| Formula | Symmetry | System | Functional | Remark | Result | measured |
|---|---|---|---|---|---|---|
| trichromium dicarbide | Cmcm | - | optB86b-vdW | - | density of states within about 0.2 eV of the Fermi level 0.747 states/eV per atom | - |
| SrVF$_{6}$ | R$\bar{3}$m | spins alternating (10-11) planes | TASK | - | net magnetic moment 0.0 μB per atom | - |
| MnAu$_{2}$Ga | Fm$\bar{3}$m | on the lattice of MnRh2Ga | GGA-PBEsol | - | net magnetic moment 0.9 μB per atom | - |
| InAl2As3 | Cc | - | HLE16 | - | hole mass (harmonic mean over directions) 0.230 m_e; median energy of the optical transitions 4.592 eV | - |
| Zn$_{2}$STe | I$\bar{4}$2d | - | Stillinger-Weber (force field) | - | elastic constant C44 44.19 GPa; Poisson's ratio (Hill average) 0.332; longitudinal speed of sound in a polycrystal 5.241 km/s; transverse speed of sound in a polycrystal 2.630 km/s; elastic Debye temperature 303.7 K | - |
| ZnPt$_{4}$Ni$_{2}$Pd$_{2}$ | Imm2 | on the lattice of MgPt4Ni2Pd2 | r²SCAN+rVV10 | - | density of states within about 0.2 eV of the Fermi level 0.686 states/eV per atom; spin polarisation near the Fermi level -29.18 %; largest spin moment on one atom 1.056 μB | - |
| Sr$_{2}$LaFe$_{3}$O$_{9}$ | P$\bar{3}$m1 | +1% biaxial strain in the (0001) plane | r²SCAN | - | strain normal to the (0001) plane -0.525 % | - |
| LiAgAl$_{2}$Sn$_{2}$Se$_{8}$ | Imm2 | +0.5% uniaxial strain along [001] | r²SCAN | - | lattice constant a 7.632 Å; lattice constant b 7.897 Å; lattice constant c 11.00 Å; density 5.200 g/cm³; mean distance to the nearest neighbour 2.580 Å; shortest distance from Ag to its first shell of neighbours 2.553 Å | - |
| NiS2 | P-3m1 | - | r²SCAN+D3(BJ) | - | density 4.424 g/cm³; mean distance to the nearest neighbour 2.249 Å; lattice constant a 3.346 Å; lattice constant c 4.755 Å; mean distance from the S site to its 3 nearest neighbours 2.249 Å | NiS2 (Pa-3): density 4.435 g/cm³ (300 K) |
| Pb$_{2}$HgS$_{2}$Te | Cm | - | r²SCAN | - | bulk modulus 24 GPa | - |
| Mg2V2O7 | P-1 | +0.5% uniaxial strain along [010] | r²SCAN | doubtful | hole mass (harmonic mean over directions) 2.585 m_e | - |
| MgSiAsP | Cc | P1 order with 67% unlike pairs | LDA | doubtful: it includes the strain energy of another functional's geometry | energy relative to the I212121 order -2.523 meV/atom | - |